{"formula": "Ta5Mn4P4", "sg": "I4/m", "xc": "r²SCAN", "plasma frequency [eV]": 2.08, "rms Fermi velocity [×10⁵ m/s]": 2.10, "resistivity times mean free path [×10⁻¹⁶ Ω m²]": 26.2, "lowest plasma frequency [eV]": 1.87, "highest plasma frequency [eV]": 2.44, "resistivity times mean free path along best axis [×10⁻¹⁶ Ω m²]": 20.2}
{"formula": "La2Ni3RuGe4", "sg": "P-4m2", "xc": "r²SCAN", "plasma frequency [eV]": 3.59, "rms Fermi velocity [×10⁵ m/s]": 4.48, "resistivity times mean free path [×10⁻¹⁶ Ω m²]": 17.7, "lowest plasma frequency [eV]": 1.56, "highest plasma frequency [eV]": 4.26, "resistivity times mean free path along best axis [×10⁻¹⁶ Ω m²]": 12.5}